Simulation summary

Calculations on Mo2SnB in R3m with PBEsol+DMFT yield a largest paramagnetic-state d-shell local moment at long times of 0.109 μB, an instantaneous d-shell moment (maximum over sites) of 1.742 μB and a m*/m$_{band}$ of 1.099. With PBEsol+DMFT, we obtain for Hf$_2$Nb$_2$B$_3$ in C2/m a largest paramagnetic-state d-shell local moment at long times of 0.054 μB, an instantaneous d-shell moment (maximum over sites) of 1.675 μB and a m*/m$_{band}$ of 1.046. With PBEsol+DMFT, we obtain for L12 FePd$_3$ (at 5 gigapascals) a largest paramagnetic-state d-shell local moment at long times of 2.984 μB and an instantaneous d-shell moment (maximum over sites) of 3.094 μB. Calculations on RuCo$_2$Ni in Cm (+4.5% biaxial strain parallel to (010)) with PBEsol+DMFT yield a largest paramagnetic-state d-shell local moment at long times of 0.871 μB, an instantaneous d-shell moment (maximum over sites) of 1.662 μB and a m*/m$_{band}$ of 2.195.